First-principles data

GaN, Mn on the Ga site neighboring Sc on the Ga site (Mn_Ga–Sc_Ga), charge +2, spin 1, about Cs symmetry, nucleus: Ga with 4 N at 1.92 to 2.04 Å, 3.21 Å from the atom with the most spin, mean of 2 alike | DD-PBE0 on HSE06 geometries | quadrupole coupling eQVzz/h of ⁶⁹Ga 29.0 MHz | net spin on the atom (in its Voronoi cell) 0.008 electrons
β-Ga2O3 in C2/m, Ti on Ga's site next to interstitial H, charge +1, spin 1/2, on the Ga site with 6 O at a mean 2.00 Å, about C1 symmetry, nucleus: Ga with 4 O at 1.83 to 1.88 Å, 3.46 Å from the atom with the most spin | DFT-HSE06 | quadrupole coupling eQVzz/h of ⁶⁹Ga 17.6 MHz | field-gradient asymmetry η 0.54 | net spin on the atom (in its Voronoi cell) 0.001 electrons | net s spin on the atom (in its PAW sphere) 0.001 electrons | net p spin on the atom (in its PAW sphere) 0.001 electrons